Calculated properties

| crystal | symmetry | method | occupation n_3p per K atom | potassium 3p band centre (filled states only, valence band top at zero) [eV] | occupation n_3d per Ti atom | occupation n_3p per S atom | sulfur 3p band centre (filled states only, valence band top at zero) [eV] |
|---|---|---|---|---|---|---|---|
| KNaTiS3 | Cmcm | r2SCAN+rVV10 | 6.0 | -13.36 | 2.6 | 4.9 | -1.80 |